Computed values

* BSG (Si$_{30}$B$_{8}$O$_{72}$, B:Si = 4:15), reaction Si-O + H2 → Si-H + H-O of one molecule with one Si-O bond, single site chosen for low TS energy, bond length: 1.62 Å, attacked Si coordination: 4 O, leaving O coordination: 1 B + 1 Si, bond angle at that O: 136°: transition-state theory on r2SCAN+rVV10 (remark: not checked against measurements; the glass is a bond-switching model; may be several orders of magnitude too high; no tunnelling or back reaction) lg k at 25 °C (rate constant k in s⁻¹, reactant molecule already beside the bond) -31.6, log₁₀ of the pseudo-first-order rate constant per bond in s⁻¹, in equilibrium with gas at 1 bar and 25 °C -33.1
* gas-phase reaction Zn(C2H5)2 → ZnH(C2H5) + C2H4: transition-state theory on r2SCAN-D4//PBE0-D3(BJ) with Lindemann falloff (remark: the same calculation in ωB97M-V missed its lab check on main-group rates) log10 of the first-order rate constant in s⁻¹ at 300 °C under 100 Pa of N$_{2}$ -3.1
* P outdiffusion at Ir(211) (stepped surface), 1.4 at./nm² of P, subsurface-to-surface migration between the most stable sites, starting depth up to 2.15 Å: RPBE + harmonic transition-state theory on rescaled rev-vdW-DF2 geometries and vibrations (remark: not checked against measurements; a host atom moved far off its site; metastable, as a structure with a displaced host atom lies lower; the saddle leads to a state with a displaced host atom) log10 of the rate coefficient in 1/s at 200 °C 11.5, log10 of the rate coefficient in 1/s at 300 °C 11.7, log10 of the rate coefficient in 1/s at 400 °C 11.9
* F diffusion into the Al-terminated θ-CuAl$_{2}$(001) surface, θ_F = 9.6 nm⁻² (7 atoms/cell), least-bound atom, IS: lowest subsurface minimum at depth ≤ 2.15 Å, FS: lowest minimum at depth 2.15–5 Å, rest of the adlayer still adsorbed: r2SCAN+rVV10 + harmonic transition-state theory on rescaled rev-vdW-DF2 geometries and vibrations (remark: not checked against measurements; the layer reconstructs the surface, and other reconstructions may be lower; a whole plane shifted sideways, so it may depend on the slab's size; metastable, as a structure with a displaced host atom lies lower; a lower minimum on the outer side makes the barrier from there higher; the saddle leads to a state with a displaced host atom) log10 of the rate coefficient in 1/s at 200 °C 4.9, log10 of the rate coefficient in 1/s at 300 °C 6.3, log10 of the rate coefficient in 1/s at 400 °C 7.3
* diffusion of subsurface B toward the Si-terminated tetragonal WSi$_{2}$(112) surface, B areal density 1.2 nm⁻², from the energetically preferred site 2.15–4.3 Å below the surface to that in the top 2.15 Å: rev-vdW-DF2 + harmonic transition-state theory (remark: not checked against measurements; a lower route may have been missed; the saddle leads to a state with a displaced host atom) log10 of the rate coefficient in 1/s at 200 °C 3.0, log10 of the rate coefficient in 1/s at 300 °C 4.8, log10 of the rate coefficient in 1/s at 400 °C 6.0
* amorphous Si$_{40}$O$_{70}$ (SiOₓ, x = 1.75), reaction Si-O + HCl → Si-Cl + H-O of one molecule with one Si-O bond, single bond of length 1.65 Å chosen for a low saddle-point energy, nearest neighbours 3 O and 1 Si for the attacked Si and 2 Si for the leaving O, angle at the latter 135°: transition-state theory on r2SCAN+rVV10 (remark: not checked against measurements; the glass is a bond-switching model; may be several orders of magnitude too high; rough, as the saddle's unstable mode wasn't resolved; no tunnelling or back reaction) lg k at 25 °C (rate constant k in s⁻¹, reactant molecule already beside the bond) 1.2, log₁₀ of the pseudo-first-order rate constant per bond in s⁻¹, in equilibrium with gas at 1 bar and 25 °C -1.1
* glassy Nb$_{2}$O$_{5}$, reaction Nb-O + H2S → Nb-SH + H-O of one molecule with one Nb-O bond, for cleavage of one 3.39 Å bond selected for a low transition-state energy, where the attacked Nb has 5 O neighbors and the departing O has 2 Nb neighbors, with angles of 113° and 134° to the bond at that O: transition-state theory on r2SCAN+rVV10 (remark: not checked against measurements; a learned potential made the glass; other bonds change too; the search is unsure in glasses with a metal; rough, as the saddle's unstable mode wasn't resolved; the attacked bond doesn't fully break; a higher saddle may lie on the way; no tunnelling or back reaction) lg k at 400 °C (rate constant k in s⁻¹, reactant molecule already beside the bond) 11.4, lg k at 900 °C (rate constant k in s⁻¹, reactant molecule already beside the bond) 12.0
* near-surface diffusion of atomic F into the Pd(111) slab, 1.7 fluorine atoms per square nanometre, from its most stable site on the surface to its most stable site 2.15 to 4.3 Å down: rev-vdW-DF2 + harmonic transition-state theory (remark: not checked against measurements; the saddle leads to a state with a displaced host atom) log10 of the rate coefficient in 1/s at 200 °C -28.4, log10 of the rate coefficient in 1/s at 300 °C -21.4, log10 of the rate coefficient in 1/s at 400 °C -16.4